compound & symmetry & system & theory & remark & result & experiment \\
\hline
Fe2Co5Ni3 & P3m1 & - & r²SCAN & - & theoretical density 8.890 g/cm^3; ⟨d$_{NN}$⟩ 2.469 angstrom; unit-cell parameter a 2.478 angstrom; c 20.46 angstrom; average of the 12 shortest interatomic distances from the Fe site 2.508 angstrom & - \\
BiCFN$_{2}$ & Cmcm & - & GGA-PBEsol & - & theoretical density 7.058 g/cm^3; ⟨d$_{NN}$⟩ 1.683 angstrom; unit-cell parameter a 3.686 angstrom; lattice parameter b 9.302 angstrom; c 7.355 angstrom; average of the 9 shortest interatomic distances from the Bi site 2.574 angstrom & - \\
LiMgPdSn & P4$_{2}$22 & - & r²SCAN & - & theoretical density 6.204 g/cm^3; ⟨d$_{NN}$⟩ 2.772 angstrom; unit-cell parameter a 6.528 angstrom; c 6.441 angstrom & - \\
Pd8Zn2P & C2/m & - & r²SCAN & - & theoretical density 10.36 g/cm^3; ⟨d$_{NN}$⟩ 2.458 angstrom; unit-cell parameter a 14.25 angstrom; lattice parameter b 4.368 angstrom; c 5.589 angstrom; ∠(a, c) of the conventional cell 111.1 ° & - \\
Fe2PtMn2Ni2 & C2/m & - & GGA-PBEsol & - & theoretical density 10.53 g/cm^3; ⟨d$_{NN}$⟩ 2.480 angstrom; unit-cell parameter a 8.500 angstrom; lattice parameter b 3.465 angstrom; c 5.763 angstrom; ∠(a, c) of the conventional cell 96.94 ° & - \\
trigonal Se & P3221 & - & GGA-PBEsol & - & theoretical density 5.438 g/cm^3; ⟨d$_{NN}$⟩ 2.437 angstrom; unit-cell parameter a 4.039 angstrom; c 5.121 angstrom; average of the 6 shortest interatomic distances from the Se site 2.929 angstrom & density 4.79 g/cm³ (metallic, 298 K), a = 4.36, c = 4.95 Å (gray (hexagonal)) \\
GeInP & R3m & - & r²SCAN & doubtful & theoretical density 5.229 g/cm^3; d$_{min}$(In–any atom) 3.139 angstrom & - \\
Br$_{6}$HgTa$_{2}$ & C2/m & - & r2SCAN+D3(BJ) & - & theoretical density 6.880 g/cm^3; ⟨d$_{NN}$⟩ 2.676 angstrom; unit-cell parameter a 13.98 angstrom; lattice parameter b 3.368 angstrom; c 10.70 angstrom; ∠(a, c) of the conventional cell 92.84 ° & - \\
MgTe & I4/m & - & r²SCAN & - & theoretical density 4.007 g/cm^3; ⟨d$_{NN}$⟩ 2.807 angstrom; unit-cell parameter a 11.13 angstrom; c 4.068 angstrom; average of the 7 shortest interatomic distances from the Mg site 3.167 angstrom & MgTe (wurtzite, P63mc): density 3.85 g/cm³ \\
NbPt2S3Se3 & Cm & - & rev-vdW-DF2 & - & theoretical density 7.539 g/cm^3; ⟨d$_{NN}$⟩ 2.443 angstrom; unit-cell parameter a 12.41 angstrom; lattice parameter b 3.569 angstrom; c 8.417 angstrom; ∠(a, c) of the conventional cell 105.3 ° & - \\
BrCl$_{5}$Cs$_{2}$Si & I4mm & - & r²SCAN & - & theoretical density 3.289 g/cm^3; ⟨d$_{NN}$⟩ 2.571 angstrom; unit-cell parameter a 7.373 angstrom; c 10.24 angstrom; average of the 6 shortest interatomic distances from the Si site 2.263 angstrom & - \\
MoMnCu6 & P-6m2 & - & r²SCAN & not the ground state & theoretical density 8.790 g/cm^3; ⟨d$_{NN}$⟩ 2.552 angstrom; unit-cell parameter a 5.259 angstrom; c 4.197 angstrom; average of the 12 shortest interatomic distances from the Cu site 2.606 angstrom & - \\
Co$_{5}$NiPd$_{4}$ & P-6m2 & - & GGA-PBEsol & - & theoretical density 10.53 g/cm^3; ⟨d$_{NN}$⟩ 2.489 angstrom; unit-cell parameter a 2.613 angstrom; c 20.77 angstrom; average of the 12 shortest interatomic distances from the Pd site 2.660 angstrom & - \\
C$_{2}$H$_{2}$N$_{2}$S$_{2}$ & Pbca & at 4.5 gigapascals & r2SCAN+D3(BJ) & - & theoretical density 2.142 g/cm^3; ⟨d$_{NN}$⟩ 1.282 angstrom; minimum distance from H to its nearest neighbors 1.046 angstrom; distance from H to its farthest first-shell neighbor 1.079 angstrom; relative volume change -18.48 % & - \\
CdGeO$_{4}$Tl$_{2}$ & I-4 & - & GGA-PBEsol & - & theoretical density 7.979 g/cm^3; ⟨d$_{NN}$⟩ 2.079 angstrom; unit-cell parameter a 5.978 angstrom; c 7.663 angstrom; average of the 4 shortest interatomic distances from the Tl site 2.787 angstrom & - \\
CdNi$_{3}$ & I4/mmm & - & r²SCAN & - & theoretical density 9.482 g/cm^3; ⟨d$_{NN}$⟩ 2.602 angstrom; unit-cell parameter a 3.733 angstrom; c 7.249 angstrom; average of the 12 shortest interatomic distances from the Cd site 2.614 angstrom & - \\